Within DFT (r2SCAN), cleavage along a (100) plane doped with Te at Cu sites in copper (Fm-3m, no. 225) (Te coverage 3.92 atoms nm⁻² or 1 per 4 primitive 1×1 cells, no net cell charge, cleavage through a 1.79 Å interlayer gap) (remark: this method missed its lab check) is found to have a change in relaxed ideal work of fracture per Te atom (energy at the new surface minus that in the bulk, negative if embrittling) of -2.71 eV and a change in relaxed work of separation ΔW_sep/W_sep,0 relative to the pure crystal of -48.9 %.